First-principles data

Within DFT-r2SCAN, Y₅Au₂ [No. 15] is found to have a main component V_zz of the EFG tensor at Au of 19.2 ×10²¹ V/m², an electric field gradient asymmetry η at the gold nucleus of 0.81, an absolute value of eQV_zz/h at the gold nucleus of 254 MHz and a position of the highest-frequency peak in the gold NQR spectrum of 140 MHz.
RbEuF₃ [No. 167] was studied in r2SCAN+U, where its Curie temperature (Tc) equals 1.1 K, its T_MF equals 1.5 K, its asymptotic Curie temperature equals 1.5 K, its magnon bandwidth equals 0.21 meV, its spin wave stiffness D equals 0.43 meV Å² and its exchange stiffness constant A_ex equals 0.01 pJ/m.
Ge₅Sb₁₇Se₅₅Te₂₃ glass was studied in DFT-r2SCAN, where its dielectric constant κ (static) equals 20.193.
MgPd₆Au₂ [No. 12] was studied in DFT-r2SCAN, where its absolute value of eQV_zz/h at the gold nucleus equals 80.3 MHz and its position of the highest-frequency peak in the gold NQR spectrum equals 40.1 MHz.
La2Pd3PtIn2 [P3m1] was studied in DFT-r2SCAN, where its main component V_zz of the EFG tensor at Pt equals 11.9 ×10²¹ V/m² and its electric field gradient asymmetry η at the platinum nucleus equals 0.00.
Within r2SCAN with HSE06 band edges, a B interstitial in B₂CS [No. 122] (remark: further charges may be stable) is found to have a no. of unpaired e⁻ (charge +1) of 0.00 and a no. of unpaired e⁻ (charge 0) of 1.
Sr₅Si₂Sb [No. 140] was studied in DFT-r2SCAN, where its calculated band gap E_g equals 0.27 eV.
Within DFT-r2SCAN, the 193Ir Mössbauer spectrum of Ti2Ni2RhIrAl2 [P-4m2] is found to have a quadrupole splitting (QS) at the Ir site of 0.11 mm/s, a main component V_zz of the EFG tensor at Ir of 0.66 ×10²¹ V/m² and an electric field gradient asymmetry η at the iridium nucleus of 0.79.
Within HSE06 + SOC, Bi3ScS6 [R-3] is found to have a Seebeck coefficient at zero doping and 900 K with 1/τ(E) ∝ DOS(E) of -334 μV K⁻¹.
Within DFT-HSE06, Cu₃MgFe₂O₈ [No. 166] is found to have a calculated band gap E_g of 0.14 eV.
BaSrPtAl [R3m] was studied in r2SCAN+rVV10, where its main component V_zz of the EFG tensor at Pt equals 14.0 ×10²¹ V/m² and its electric field gradient asymmetry η at the platinum nucleus equals 0.00.
Within HSE06 + SOC, CuCd₂GaSe₄ [No. 121] is found to have a Seebeck coefficient at zero doping and T = 900 K of -554 μV K⁻¹.
Within DFT-r2SCAN, Ir-193 Mossbauer data on K₃IrF₆ [No. 14] is found to have a quadrupole splitting (QS) at the Ir site of 0.26 mm/s, a main component V_zz of the EFG tensor at Ir of 1.58 ×10²¹ V/m² and an electric field gradient asymmetry η at the iridium nucleus of 0.63.
V₃RuIr₂ [No. 123] was studied in r2SCAN + SOC, where its MCA constant equals 0.44 MJ/m³ and its magnetocrystalline anisotropy energy equals 0.11 meV per magnetic atom.
Within DFT-r2SCAN, TiTaFe₂Ir₂Al₂ [No. 115] is found to have an electric field gradient asymmetry η at the tantalum nucleus of 0.42.
MgW4O12 [P1] was studied in r2SCAN+U, where its RMS atomic displacement (O, a axis, 298 K) equals 0.080 Å, its O rms displacement from equilibrium along b, ⟨u_b²⟩^(1/2), at 298 K equals 0.081 Å and its O c-axis RMS displacement at 298 K equals 0.078 Å.